Within r2SCAN + Landauer transport, C in the asymmetric 52.2° Σ75 (3 -4 0)/(2 -11 10) boundary of a bcc Mo bicrystal (lowest arrangement found, 2.69 solute atoms per nm²) (remark: this method missed its lab check on pure metals' clean boundaries) is found to have an increase in resistance-area product over the clean boundary of 0.074 fΩ m², a specific resistance of 1.02 fΩ m², an electron reflection coefficient R (mean), (3 -4 0) side incidence of 54.9 %, an electron reflection coefficient R (mean), (2 -11 10) side incidence of 54.2 % and a Landauer conductance per unit cross-sectional area of 0.5355 ×10¹⁵ S/m². Within PBEsol + Landauer transport, H at the (10-11)[1-210] symmetric tilt grain boundary in hcp Ru (interstitial, 2.53 solute atoms per nm²) (remark: the same calculation in r2SCAN missed its lab check on pure metals' clean boundaries) is found to have an increase in resistance-area product over the clean boundary of 0.018 fΩ m², a specific resistance of 0.301 fΩ m², an average electron reflection coefficient of 32.7 % and a Landauer conductance per unit cross-sectional area of 1.087 ×10¹⁵ S/m². Si at the Σ3(112)[1-10] symmetric tilt GB in fcc Cu (substituting for Cu, 3.19 solute atoms per nm²) was studied in PBEsol + Landauer transport (remark: the same calculation in r2SCAN missed its lab check on pure metals' clean boundaries; may not be converged), where its increase in resistance-area product over the clean boundary equals 0.135 fΩ m², its specific resistance equals 0.240 fΩ m², its average electron reflection coefficient equals 21.3 % and its Landauer conductance per unit cross-sectional area equals 0.8880 ×10¹⁵ S/m².